Calculated properties

## As2MoNb (P-3m1), (10-10) facet, 8.6 Å film
DFT-PBEsol results
average nearest-neighbor distance ⟨dNN⟩: 2.489 Å
film thickness measured between the outermost atomic centers: 7.790 Å
minimum distance between any two atoms: 2.405 Å

## ilmenite-type O3SiZn
SevenNet-0 (machine-learned potential) results
elastic stiffness constant C44: 18.18 GPa
Poisson's ratio (Voigt–Reuss–Hill average): 0.367

## TiSnS4 (P2/m), Ga substituting for Sn, 1 in 4
PBE+D3(BJ) results
energy of substitution: 0.23 eV

## Si3GeSn2 (P3m1)
MACE-MPA-0 (machine-learned potential) results
enthalpy of formation: 0.12 eV atom⁻¹

## CHfTi (R3m), (11-20) facet, 4.8 Å film
DFT (LDA) results
average DOS within approximately ±0.2 eV of the Fermi level: 1.035 states/eV per atom

## AgCuLi4Sb2 (R3m)
DFT-PBE results
remark: without LO-TO splitting
highest optical phonon frequency at Γ: 365 cm^-1

## rh-In2O3, In-site Cd, 1 in 12
DFT-PBEsol results
net magnetic moment of the simulation cell (spin only): 1 μ_B
maximum site-projected spin moment: 0.135 μ_B

## Au5Mn2 (C2/m), (100) facet, 9.0 Å film
DFT-PBEsol results
net magnetization: 1.25 μB per atom

## Cu4LiY (F-43m)
DFT-PBEsol results
a-axis lattice constant: 7.047 Å

## Ba2ScTaO6 (P4/mmm), neutral O vacancy (next to 2 Sc), 30-atom cell, from the pure elements
DFT-PBE results
formation energy E_f: 5.38 eV

## stibnite Sb2S3 (Pnma), sheet, 3 layers
DFT (LDA) results
computed Eg (direct): 1.277 eV
measured: bulk Sb2S3 (Pnma): smallest direct gap = 1.72 eV (single crystal, direct, optical absorption)

## ScAgGe (P-62m), (10-10) surface, 9.8 Å film
DFT-PBEsol results
average nearest-neighbor distance ⟨dNN⟩: 2.671 Å
film thickness measured between the outermost atomic centers: 8.742 Å
minimum distance between any two atoms: 2.582 Å